First-principles data

Heusler VFe2Ga
functional: RPA@PBEsol
remark: doubtful: it includes the strain energy of another functional's geometry
ΔH_f: -0.30 eV per atom

hexagonal Fr3OBr (P63/mmc)
functional: r2SCAN+D3(BJ)-ATM
remark: doubtful: it includes the strain energy of another functional's geometry
ΔH_f: -1.54 eV per atom